single Rh adatom on Rh(111) at −3% biaxial strain; transition-state theory on PBEsol (remark: not checked against measurements); hopping rate per path in the easiest direction at 25 °C: 3.9e+09 s⁻¹; hopping rate per path in the easiest direction at 100 °C: 1.4e+10 s⁻¹; hopping rate per path in the easiest direction at 250 °C: 5.7e+10 s⁻¹
amorphous Al2O3 surface with OH at an areal density of 7.2 nm⁻², C atom (in C2H2; bonded to H and C, and to O of the surface) of reacted C2H2 (turned into C2H3O (with OH from the slab, on Al)), θ = 0.90 nm⁻²; r2SCAN ΔSCF on r2SCAN+rVV10 geometries (remark: not checked against measurements; one small patch, and a learned potential made the glass; the surface is metastable, as it has a lower form; other products may be lower); C 1s binding energy shift relative to the C atom bonded to H and C in gas-phase C2H2: -0.39 eV; initial-state part of the C 1s shift (relative to C bonded to H and C in gaseous C2H2): 1.23 eV; final-state (screening) part of the C 1s shift (relative to C bonded to H and C in gaseous C2H2): -1.62 eV
CaHfO3 with the perovskite structure, Pnma phase, no external stress, a ≤ b ≤ c in pseudocubic notation; DFT (LDA) (remark: this method missed its lab check); length of lattice vector a: 3.931 angstrom; lattice parameter b: 3.942 angstrom; c-axis length: 3.942 angstrom; cell volume divided by the number of formula units: 61.05 Å³
the gas-phase ion-pair formation e⁻ + CH3F → CH3⁺ + F⁻ + e⁻; ωB97M-V//ωB97X-D3(BJ) (remark: not checked against measurements); minimum energy thermochemically required for the reaction at 0 K: 11.13 eV
the gas-phase reaction PH2(NHMe) → PH3 + HN=CH2; PBE0-D3(BJ) (remark: not checked against measurements); enthalpy of reaction at 298 K: 104.4 kJ/mol; reaction entropy change at 298 K, 1 bar: 144 J/(mol K)
Ce-substituted Hf0.5Zr0.5O2 (monoclinic, P21/c) with a Ce cation fraction of 12.5%, +2% biaxial strain relative to the polar phase's (111) plane, lowest-energy orientation for this phase, one Hf14Zr14Ce4O64 SQS cell; r2SCAN+rVV10 (remark: not checked against measurements); shortest lattice parameter of the pseudocubic cell: 5.021 angstrom; length of the middle pseudocubic axis: 5.156 angstrom; longest pseudocubic lattice parameter: 5.363 angstrom
adsorbate-free Si(100) with buckled Si-Si dimers in a p(2×2) arrangement, surface Si atom (bonded to H and 3 Si; 0.3 Å below the adsorbate-free surface's top heavy atom) beside reacted MeSH (split into CH3S (on Si) and H (on Si)), θ = 0.85 nm⁻²; r2SCAN+rVV10 (remark: other products may be lower); Si–H bond length: 1.49 angstrom; d_min(Si–Si): 2.36 angstrom; Si-Si bond length (max): 2.40 angstrom
ordered Hf0.5Zr0.5O2 (space group Pc), H–Sc defect pair (H_i–Sc_Hf), polar orthorhombic phase, Hf and Zr in alternate (001) planes, charge -2, C1 symmetry, local vibrational mode: the 3rd highest of 3; HSE06 at r2SCAN's lattice; harmonic wavenumber: 1100 cm^-1
Cu2O(100) with a bridging OH density of 5.6 nm⁻², as a model of the native oxide on Cu, tetrakis(dimethylamido)hafnium adsorbed on a full inhibitor layer of bis(dimethylamino)dimethylsilane (bound by SiMe2(NMe2)2 + H* → SiC4H12N* + C2H7N; 1.4 per nm²), surface cell area 1.43 nm²; optB88-vdW//r2SCAN+rVV10 (remark: not checked against measurements); molecular adsorption energy (negative if bound): -1.13 eV
a-In–Ga–Zn–O with cation ratio In:Ga:Zn = 1:2:1, O atom (neighbours Ga at 1.82 Å (which has 4 O), In at 2.09 Å (6 O), In at 2.18 Å (5 O); 2.33 Å from the defect) at interstitial H (charge -1; as H on metal; nearest metals Zn at 1.6 Å, In at 1.9 Å, Ga at 2.8 Å, In at 2.9 Å and In at 2.9 Å); DFT-r2SCAN (remark: not checked against measurements; a learned potential made the glass; usually not the lowest form at this charge; without the cell's charged background, about 0.2 eV higher per unit of positive charge; with the core hole its sign may differ); O 1s BE shift (initial state only) vs. mean O BE of the defect-free film: -0.53 eV; O 1s binding energy shift without final-state effects, relative to the same atom in the absence of the defect: -0.77 eV
amorphous InGaZnO4 surface with OH at an areal density of 6.9 nm⁻², surface Ga atom (bonded to 3 O, and to O of the adsorbate; 1.3 Å below the adsorbate-free surface's top heavy atom) beside intact adsorbed O3, θ = 0.86 nm⁻²; r2SCAN ΔSCF on r2SCAN+rVV10 geometries (remark: its lab check passed, but had no case like this; one small patch, and a learned potential made the glass; the surface is metastable, as it has a lower form; a bond of the surface opens); gallium 2p3/2 core-electron binding energy shift (ΔCEBE) from the same level in the substrate: 0.46 eV; Ga 2p3/2 CLS in the initial-state approximation, relative to the substrate peak: 0.07 eV; Ga 2p3/2 XPS shift due to final-state effects, measured from the substrate's own peak: 0.39 eV
bixbyite indium oxide (space group Ia-3), Co substituting for In (Co_In), In(S6) site, charge q = 0, n_def = 1e20 cm⁻³; HSE06 (partly with r2SCAN force constants) + T-matrix and Boltzmann transport (remark: the same calculation in r2SCAN missed its lab check); κ_lat at 300 K with the defects modeled as pure mass disorder: 12.5 W/(m·K); lattice thermal conductivity at 300 K with defect scattering from force-constant changes only: 12.3 W/(m·K)